Calculated properties

compound & space group & functional & remark & thermoelectric power of the undoped crystal at 300 K with density-of-states scattering [uV/K] & thermoelectric power of the undoped crystal at 600 K with density-of-states scattering [uV/K] & thermoelectric power of the undoped crystal at 900 K with density-of-states scattering [uV/K] \\
\hline
Ba3Hf2Se7 & I4/mmm & r²SCAN+SOC & The undoped crystal's own electrons and holes change the coefficient by 10 μV/K or more up to 10¹⁸ per cm³ at 600 K and up to 10¹⁹ at 900 K, and the second set's often at heavier doping and lower temperature too. Those values, of which some even have their sign reversed, hang on the gap, and on giving electrons and holes the same relaxation time. r2SCAN usually makes a gap too narrow. HSE06 gives these bands a gap of 0.94 eV & -963 & -548 & -391 \\